Simulation summary

- Al(C2H5)2Cp adsorbed on Al/Cu-terminated θ-CuAl2(101): rev-vdW-DF2 ΔZPE_ads -0.03 eV, total net Bader charge summed over the adsorbate atoms -0.23 e, work function change upon adsorption at one adsorbate per 1.88 nm² -0.20 eV, ω_max of the adsorbate (harmonic) 3137 cm⁻¹
- CH3CH2NH2 on the Co/Si-terminated (110) surface of CoSi2: rev-vdW-DF2 ΔZPE_ads 0.08 eV, total net Bader charge summed over the adsorbate atoms 0.10 e, work function change upon adsorption at one adsorbate per 1.21 nm² -0.86 eV, ω_max of the adsorbate (harmonic) 3393 cm⁻¹
- SiH2(CH3)2 adsorbed on W(110): rev-vdW-DF2 ΔZPE_ads -0.05 eV, total net Bader charge summed over the adsorbate atoms -0.52 e, work function change upon adsorption at one adsorbate per 1.14 nm² -0.54 eV, ω_max of the adsorbate (harmonic) 3019 cm⁻¹
- Al(C2H5)3 adsorbed on Al-terminated D023-ZrAl3(110): rev-vdW-DF2 (remark: some starts fell apart, so it may be short-lived) ΔZPE_ads 0.01 eV, total net Bader charge summed over the adsorbate atoms -1.04 e, work function change upon adsorption at one adsorbate per 1.47 nm² -0.30 eV, ω_max of the adsorbate (harmonic) 2993 cm⁻¹
- C2H4 adspecies on the Al termination of NiAl(100): rev-vdW-DF2 ΔZPE_ads 0.02 eV, total net Bader charge summed over the adsorbate atoms -1.36 e, work function change upon adsorption at one adsorbate per 1.0 nm² 0.07 eV, ω_max of the adsorbate (harmonic) 2966 cm⁻¹
- C2H4 adsorbed on Al/Ru-terminated RuAl(110): rev-vdW-DF2 ΔZPE_ads 0.02 eV, total net Bader charge summed over the adsorbate atoms -0.41 e, work function change upon adsorption at one adsorbate per 1.01 nm² -0.33 eV, ω_max of the adsorbate (harmonic) 3092 cm⁻¹
- CH2CNH adsorbed on Pt(111): rev-vdW-DF2 ΔZPE_ads 0.1 eV, total net Bader charge summed over the adsorbate atoms -0.14 e, work function change upon adsorption at one adsorbate per 1.29 nm² -0.61 eV, ω_max of the adsorbate (harmonic) 3350 cm⁻¹
- IrF6 adsorbed on Ir(100): rev-vdW-DF2 ΔZPE_ads -0.02 eV, total net Bader charge summed over the adsorbate atoms -1.33 e, work function change upon adsorption at one adsorbate per 1.19 nm² 1.24 eV, ω_max of the adsorbate (harmonic) 624 cm⁻¹